DFT results

Formula, Case, Theory, Remark, Shortest Cl-Mo distance from the solute [Å], Shortest Cl-C distance from the solute [Å], q_Bader of the Cl solute [e], Hirshfeld-projected local moment on the Cl impurity atom [μ_B], V_Vor(Cl solute) [Å^3]
chlorine at the coincidence interface joining Mo(110) to a graphene bilayer, "minimum-energy site, area per solute 1.12 nm², surface cells matched 16:22, θ = 6.2°, ε_graphene = -0.1% and -2.6%", r²SCAN+rVV10, "an idealized interface, with no sites tried inside the graphene; a lower, rearranged form isn't counted", 2.44, 2.86, -0.72, 0.00, 17.2